Computed values

ωB97M-V//ωB97X-D3(BJ) predicts that F⁺ elimination from AlF₃⁺ in vacuum to yield AlF₂ (remark: not checked against measurements; unsure, as CCSD(T) disagrees) has a D(0 K) of 9.92 eV.
ωB97M-V//ωB97X-D3(BJ) gives the gas-phase dissociation AsHMe2⁺ → AsMe2 + H⁺ (remark: not checked against measurements) a D(0 K) of 8.09 eV.